Formula  Symmetry  System  Theory  Remark  Calculated bandgap energy [eV]
TaAuLi2Se2S2  Fmm2, orthorhombic  -  GW (G₀W₀@HSE06)  -  1.77
AuCo4Ta  F-43m, cubic  -  r2SCAN  -  0.00
C9H8INO2S  P-1, triclinic  at 6 GPa  HLE16  -  2.56
diphosphorus trisulfide  P21/c, monoclinic  on the lattice of As2S3  PBE0  -  3.72
Au5Ag4Sn  P3m1  -  PBEsol  -  0.00
CuAl8  I4/mmm  -  HSE12s  -  0.00
BaSrHf2O6  R3m  on the lattice of BaSrTi2O6  HISS  -  6.34
GaNa3I4  I4/mmm, tetragonal  +3% uniaxial strain along [110], other dimensions held  HSE06  -  2.84
Rb3NbSeTe3  R3m  -  r2SCAN  -  1.48
FePb2AsO6  Fm-3m, cubic  -  HSE06  not the ground state  1.75
Ga2Al2N2PAs  Amm2, orthorhombic  Amm2 order with 50% unlike pairs  HSE06  -  0.00
AgScCa2S4  P2/m, monoclinic  +2.4% uniaxial strain along [100]  HSE06  -  1.55